Calculated properties

compound  symmetry  method  formation energy [eV/atom]
Ti4InGa  C2/m  r2SCAN  -0.3
tetragonal MnLaSb2  #129  PBEsol  -0.6